Calculated properties

rev-vdW-DF2 gives the neutral Ge vacancy in VWGeSi₃ [Amm2, no. 38] (36-atom simulation cell, with respect to the elemental phases) (remark: doubtful: it includes the strain energy of another functional's geometry) a defect formation enthalpy ΔH_f of 1.99 eV.
TM predicts that Ba₂AgB₂S₆ [C2/m, no. 12] has a volume per atom of 22.5 Å^3/atom.
GGA-PBEsol predicts that Fe₆SiGe₂(101̄0) surface [P6̄2m, no. 189] (22.3 Å thick film) has a workfunction of 4.75 eV.
LDA predicts that pyrochlore In₂Ir₂O₇ (remark: doubtful: it includes the strain energy of another functional's geometry) has an enthalpy of formation of -1.50 eV per atom.
rVV10 gives a neutral O interstitial in TaPt2S3Se3 [P3m1] (36-atom cell, from the pure elements) a defect formation enthalpy ΔH_f of -1.29 eV.
r2SCAN+rVV10 gives the (11-20) surface of θ-TaN [P-6m2] (4.4 Å film) an average DOS within approximately ±0.2 eV of the Fermi level of 1.028 states/eV per atom.
MS2 gives the neutral Ir vacancy (site 3 of 3) in Sc₂Ir₃Sn₂ [R3m, no. 160] (28-atom simulation cell, with respect to the elemental phases) (remark: doubtful: it includes the strain energy of another functional's geometry) a defect formation enthalpy ΔH_f of 1.04 eV.
rMS-RPBEl gives a neutral Zr vacancy in HfZrPd4In2 [P-6m2] (32-atom cell, from the pure elements) (remark: doubtful: it includes the strain energy of another functional's geometry) a defect formation enthalpy ΔH_f of 3.44 eV.
optPBE-vdW gives a C substitutional on O (site 1 of 4) in Sr₃Sn₂O₇ [Cmcm, no. 63] (substitution level 1/14) a total magnetic moment per cell of 2 μ_B and a maximum local spin moment of 0.796 μ_B.
HSEsol gives NaGdSe₂(112̄0) surface [R3̄m, no. 166] (6.2 Å thick film) a maximum local spin moment of 7.036 μ_B.
r²SCAN predicts that Y₃IrPdAgIn₃ [P3, no. 143] has a cell length a of 7.800 Å and a c lattice constant of 3.764 Å.
r²SCAN gives an As substitutional on Sb in Cs₂AuSb [Cmcm, no. 63] (substitution level 1/8) a cell length a of 11.64 Å, a unit-cell parameter b of 7.961 Å, a c lattice constant of 7.258 Å, an average distance from the dopant site to its 2 nearest neighbors of 2.493 Å and a lattice volume change on a per-atom basis of -1.620 %.
AM05 predicts that a Re substitutional on Si in cubic perovskite strontium metasilicate (substitution level 1/8) has a theoretical E_LUMO − E_HOMO of 0.988 eV.
rVV10 gives strontium iodide [R3̄m, no. 166] a theoretical smallest direct gap of 3.525 eV.
HSE gives La₄PSb₂As [Cmmm, no. 65] an average DOS within approximately ±0.4 eV of the Fermi level of 0.078 states/eV per atom.
SCAN+rVV10 predicts that a Si substitutional on N in Sc₃NO₃ [P2₁/m, no. 11] (substitution level 1/4) has a total magnetic moment per cell of 1 μ_B and a maximum local spin moment of 0.217 μ_B.
PET-OMat-S (machine-learned potential) gives YSc₂Ni₃ [P4/mmm, no. 123] a Voigt–Reuss–Hill shear modulus of 36.31 GPa, a Hill-averaged Young's modulus of 96.79 GPa, a single-crystal elastic constant C11 of 141.7 GPa, a single-crystal elastic constant C12 of 72.43 GPa, a single-crystal elastic constant C13 of 72.29 GPa and a single-crystal elastic constant C33 of 151.1 GPa.
HISS gives Mg₂PdSn₂(001) surface [I4₁/amd, no. 141] (4.9 Å thick film) a theoretical VBM–CBM gap of 0.00 eV.
SG4 predicts that Sb substituting for Si in V4C2Si [Cmcm] (1 in 6) (remark: doubtful: it includes the strain energy of another functional's geometry) has a substitutional energy of 2.10 eV.
SevenNet-l3i5 (machine-learned potential) predicts that the (100) surface of CdHgZn3Se5 [Imm2] (4.1 Å film) has a surface energy of 0.21 J m-2.
PBEsol+D3 predicts that a Si substitutional on Al (site 2 of 7) in Al₇P₃As₄ [R3m, no. 160] (substitution level 1/21) (remark: doubtful: it includes the strain energy of another functional's geometry) has a substitutional energy of 1.68 eV.
r2SCAN0 predicts that CaLa₂HfO₆ [R3, no. 146] has a theoretical largest eigenvalue gap in the neighborhood of the Fermi level of 7.245 eV and a theoretical E_LUMO − E_HOMO of 7.245 eV.
rVV10 predicts that an atomically thin sheet of MnS₆F₂ [C2/m, no. 12] (2 monolayers) (remark: not the ground state) has an IP of 5.24 eV.
optB88-vdW predicts that the neutral Zr self-interstitial in Ca₂ZrPd₉ [P4/mmm, no. 123] (24-atom simulation cell, with respect to the elemental phases) (remark: doubtful: it includes the strain energy of another functional's geometry) has a defect formation enthalpy ΔH_f of 2.55 eV.
BEEF-vdW predicts that P substituting for Sb in a sheet of SbBO3 (1 in 6) (remark: doubtful) has an IP of 6.29 eV.
GGA-PBEsol predicts that the neutral Mg vacancy in Mg₂RuGa₃ [R3̄m, no. 166] (calculated in a cell of 24 atoms) has an average DOS within approximately ±0.4 eV of the Fermi level of 0.416 states/eV per atom.
GGA-PBEsol gives BaCaGe [Pnma, no. 62] (remark: doubtful: the gap is so narrow that the bands may be crossed or inverted) a theoretical VBM–CBM gap of 0.13 eV.
GGA-PBEsol predicts that AuTlS₂(100) surface [P4/mbm, no. 127] (11.1 Å thick film) has an EA of 5.00 eV.
HSE predicts that Sc₄FeRh₃ [I4/mmm, no. 139] (remark: doubtful: it includes the strain energy of another functional's geometry) has an enthalpy of formation of -0.86 eV per atom.
r²SCAN gives the neutral vanadium vacancy in Ag₃VSe₄ [P4̄3m, no. 215] (calculated in a cell of 32 atoms) a mean outward relaxation of the nearest neighbours around the defect of 0.652 Å and a greatest distance moved by any host atom of 0.819 Å.
r²SCAN predicts that Mg₃Au₂Ag₂(0001) surface [R3̄m, no. 166] (20.1 Å thick film) (remark: doubtful) has a workfunction of 3.84 eV.
GGA-PBEsol gives the (100) surface of MnNiCu2 [I-4m2] (7.2 Å film) a net spin moment of 1.09 μ_B/atom.